Relaxed structures from a DFT study of the reaction SiH2Cl2* → SiHCl2* + H* on Si-terminated PtSi(011) (axes b < a < c) precovered with 6.3 Cl per nm²

They can include metastable forms and reference structures, such as a clean host or a free molecule. Learned potentials proposed many of the starting structures, and made any amorphous part.

A slab (Cl10Pt48Si48), relaxed in rev-vdW-DF2 with the first 48 atoms held:
106
Lattice="13.2958 0 0 -5.9615 11.8844 0 0 0 27.5" pbc="T T F"
Si 6.135 1.099 6
Si 12.101 1.52 6
Si 1.321 4.07 6
Si 7.286 4.491 6
Si -3.494 7.041 6
Si 2.472 7.462 6
Si 4.988 10.012 6
Si -2.342 10.433 6
Pt 3.877 0.831 6.859
Pt 8.06 2.352 6.859
Pt -0.938 3.802 6.859
Pt 3.245 5.323 6.859
Pt 7.544 6.773 6.859
Pt -1.569 8.294 6.859
Pt 2.729 9.744 6.859
Pt 6.912 11.265 6.859
Pt 10.164 0.376 7.21
Pt 1.167 1.826 7.21
Pt 5.35 3.347 7.21
Pt 9.648 4.797 7.21
Pt 0.535 6.318 7.21
Pt 4.834 7.768 7.21
Pt -4.279 9.289 7.21
Pt 0.019 10.739 7.21
Si 7.906 0.108 8.069
Si 10.422 2.658 8.069
Si 3.091 3.079 8.069
Si 5.607 5.629 8.069
Si -1.723 6.051 8.069
Si 0.793 8.601 8.069
Si 6.758 9.022 8.069
Si -4.021 11.572 8.069
Si 4.608 0.151 9.099
Si 7.124 2.701 9.099
Si -0.206 3.122 9.099
Si 2.31 5.672 9.099
Si 8.275 6.093 9.099
Si -2.505 8.643 9.099
Si 3.461 9.065 9.099
Si 5.977 11.615 9.099
Pt 0.567 0.984 9.958
Pt 4.866 2.433 9.958
Pt 9.049 3.955 9.958
Pt 0.051 5.405 9.958
Pt 4.234 6.926 9.958
Pt 8.533 8.376 9.958
Pt -0.58 9.897 9.958
Pt 3.719 11.347 9.958
Pt 6.939 0.468 10.269
Pt 11.186 1.973 10.284
Pt 2.14 3.443 10.278
Pt 6.352 4.942 10.264
Pt -2.679 6.412 10.261
Pt 1.534 7.897 10.3
Pt 5.797 9.383 10.299
Pt -3.263 10.867 10.263
Si 2.861 1.292 11.082
Si 8.938 1.649 11.077
Si -1.928 4.272 11.133
Si 4.107 4.644 11.12
Si 6.513 7.235 11.104
Si -0.705 7.579 11.102
Si 1.705 10.213 11.083
Si 7.79 10.568 11.088
Si 7.981 4.149 12.235
Si 0.741 4.589 12.235
Si 3.204 7.163 12.228
Si -0.447 1.244 12.296
Si 5.532 1.564 12.278
Si 9.199 7.574 12.264
Si -1.608 10.131 12.299
Si 4.389 10.553 12.282
Pt 5.649 3.847 12.893
Pt 9.946 5.292 12.892
Pt -3.958 9.891 13.039
Pt 10.525 0.982 13.074
Pt 1.554 2.412 13.057
Pt 0.873 6.852 13.126
Pt 5.173 8.329 13.119
Pt 0.406 11.281 13.059
Pt 3.562 0.419 13.175
Pt 7.841 1.87 13.164
Pt 7.258 6.41 13.166
Pt -1.777 7.874 13.16
Pt 2.442 9.34 13.165
Pt 6.676 10.835 13.174
Pt -1.194 3.447 13.278
Pt 3.058 4.94 13.271
Si 1.295 0.176 14.111
Si 3.805 2.75 14.103
Si 9.806 3.149 14.094
Si 7.444 8.684 14.105
Si 0.179 9.046 14.117
Si 2.67 11.632 14.113
Si -0.497 5.424 14.52
Si 4.552 6.441 14.495
Cl 6.224 5.51 15.536
Cl -2.081 6.516 15.532
Cl 0.891 0.402 16.122
Cl 4.213 2.445 16.106
Cl 9.305 3.391 16.088
Cl 3.503 7.147 16.148
Cl 7.867 8.516 16.122
Cl -0.121 9.313 16.141
Cl 3.051 11.358 16.121
Cl 0.545 4.737 16.183
